Within LAK, a two-dimensional (2D) nanosheet of PtZnO2 in P4/nmm (1 layer) is found to have an electron effective mass of 0.20 m0.

Within rev-vdW-DF2, a two-dimensional (2D) nanosheet of 1T-HfSe2 in P-3m1 (4 layers) is found to have an electron effective mass of 0.33 m0.

NiO8ICl in R3 was studied in r2SCAN, where its electron effective mass equals 0.80 m0.

Within r2SCAN, GeCr2SiTe6 in R3 is found to have an electron effective mass of 0.76 m0.

Within PW91, MgCd2ZnS4 in P3m1 is found to have an electron effective mass of 0.17 m0.

Within LDA, Ba4Zr3PbO12 in Im-3m is found to have an electron effective mass of 0.37 m0.

GaScIn2O6 in R3 was studied in PBEsol, where its electron effective mass equals 0.28 m0.

Within PBE+D4, S in P3121 is found to have an electron effective mass of 1.13 m0.

Within PBEsol, La2HfZrO7 in Imma (remark: doubtful) is found to have an electron effective mass of 0.94 m0.

In2B3N5 in Imm2 was studied in PBEsol, where its electron effective mass equals 0.38 m0.

Within PBEsol, YIn2Cu3O6 in C2/m is found to have an electron effective mass of 0.62 m0.

Within PBEsol, In2ScGaAl2N6 in Cm is found to have an electron effective mass of 0.22 m0.

La4SeSO12 in C2 was studied in AM05, where its electron effective mass equals 1.28 m0.

Within PBEsol, WMoTe4 in C2/m (remark: doubtful) is found to have an electron effective mass of 0.47 m0.

Within rev-vdW-DF2, a sheet of Sb4SSe3Te2 in Cm (1 layer) (remark: doubtful) is found to have an electron effective mass of 0.11 m0.

Within r2SCAN, Mg2SnSiO6 in R3 is found to have an electron effective mass of 0.40 m0.